Calculations on trigonal ZnHg$_5$Te$_6$ (#157) with GGA-PBE (remark: doubtful: it includes the strain energy of another functional's geometry) yield a heat of formation of -0.19 eV atom⁻¹.

Calculations on trigonal PdAgCuBi (#156) with GGA-PBE (remark: doubtful: it includes the strain energy of another functional's geometry) yield a heat of formation of 0.21 eV atom⁻¹.

Calculations on cubic NaSnS$_2$ (#227) with SevenNet-l3i5 (machine-learned potential) yield a heat of formation of -0.68 eV atom⁻¹.

With rev-vdW-DF2, we obtain for hexagonal SnSeTe (#186) a heat of formation of -0.10 eV atom⁻¹.

Calculations on Sn3GeO8 (Cmmm) with WC (remark: doubtful: it includes the strain energy of another functional's geometry) yield a heat of formation of -1.71 eV atom⁻¹.

In experiments on SnO2 (P42/mnm), the formation enthalpy is -138.8 kcal/mol (rutile). With WC, we obtain for rutile SnO2 (P42/mnm) (remark: doubtful: it includes the strain energy of another functional's geometry) a heat of formation of -1.75 eV atom⁻¹.

Calculations on HfMoN2 (P-3m1) with GGA-PBE yield a heat of formation of -0.85 eV atom⁻¹.

Calculations on rhombohedral ordered NbSi$_{1.5}$Ge$_{0.5}$C$_2$ (#160) with rev-vdW-DF2 yield a heat of formation of 0.04 eV atom⁻¹.